First-principles data

PBEsol+DMFT predicts that the V10Mo(100) surface (C2/m) (10.6 Å thin film) has a maximum dynamically screened moment of a d shell in the paramagnetic state of 0.642 Bohr magnetons, a largest instantaneous d-shell magnetic moment of 2.127 Bohr magnetons and an effective mass enhancement of 1.407.

rev-vdW-DF2 gives 1T-CrTe2 (P-3m1) a formation energy of -0.2 eV atom⁻¹.

HSE06 gives a neutral calcium vacancy (V_Ca) in Ca2Rh3As (R-3m) (24-site supercell) a N(E) within ~0.4 eV of EF of 0.392 states/eV per atom.

HSE06 predicts that the CaRuBN(100) surface (P4/nmm) (3.6 Å thin film) (remark: doubtful: it includes the strain energy of another functional's geometry) has an E_surf of 1.7 J m-2.